{"compound": "orthorhombic ordered In0.5Ga0.5Sb", "space_group": "Pmn21, no. 31", "method": "PBEsol", "calculated band gap [eV]": 0.0, "experiment": "In0.5Ga0.5Sb (alloy, F-43m): band gap = 0.34 eV"}
{"compound": "Hf3S5Se", "system": "2D sheet, +1.5% biaxial strain in its plane", "method": "HSE06", "calculated band gap [eV]": 2.1}
{"compound": "hexagonal ordered Ge1.5Si1.5N4", "space_group": "P-6, no. 174", "system": "+2% biaxial strain in the (0001) plane, other dimensions held", "method": "PBE", "calculated band gap [eV]": 2.4}
{"compound": "monoclinic YbYH2O4", "space_group": "Pm, no. 6", "system": "on the lattice of LaYH2O4", "method": "PBEsol", "remark": "4f levels left out", "calculated band gap [eV]": 3.6}
{"compound": "triclinic SrFe2P4O14", "space_group": "P-1, no. 2", "system": "+3% biaxial strain in the (001) plane, other dimensions held", "method": "PBEsol", "remark": "not the ground state", "calculated band gap [eV]": 0.7}
{"compound": "monoclinic Ba4Y2ScGaSe10", "space_group": "Cm, no. 8", "method": "PBEsol", "calculated band gap [eV]": 1.0}
{"compound": "hexagonal PbCdS2", "space_group": "P-6m2, no. 187", "method": "LDA", "calculated band gap [eV]": 0.0}
{"compound": "HgCl", "space_group": "I4/mmm", "method": "PBEsol+D3(BJ)", "calculated band gap [eV]": 2.3, "experiment": "band gap = 3.5 eV"}
{"compound": "rhombohedral BiAlO3", "space_group": "R3c, no. 161", "method": "rSCAN", "calculated band gap [eV]": 3.3}
{"compound": "monoclinic ordered Mg0.4Cd0.6Se0.2Te0.8", "space_group": "Cm, no. 8", "method": "PBE0@PBE", "calculated band gap [eV]": 2.5}
{"compound": "tetragonal ZrSiC2", "space_group": "P4/mmm, no. 123", "method": "r2SCAN", "calculated band gap [eV]": 0.0}
{"compound": "rhombohedral CdSnO3", "space_group": "R32, no. 155", "method": "HSE06@PBE", "calculated band gap [eV]": 2.0, "experiment": "CdSnO3 (perovskite): band gap = 3.0 eV"}
{"compound": "cubic SrSnTi2O6", "space_group": "Fm-3m, no. 225", "method": "revPBE", "calculated band gap [eV]": 1.6}
{"compound": "h-BN", "space_group": "P63/mmc, no. 194", "method": "WC", "calculated band gap [eV]": 3.5, "experiment": "band gap = 6.4 eV (hexagonal, approximate)"}
{"compound": "GeSi2O6", "space_group": "C2", "system": "+2.4% uniaxial strain along [001], other dimensions held", "method": "PBEsol", "calculated band gap [eV]": 4.6}
{"compound": "Mg3CdHgSSe4", "space_group": "Pm", "system": "+2.4% biaxial strain in the (001) plane, other dimensions held", "method": "PBE", "calculated band gap [eV]": 0.6}